TiMnCoSn (space group F-43m), -1.5% biaxial strain in the (001) plane; PBEsol; softest optical mode frequency at q = 0 (negative if unstable) 216.8 1/cm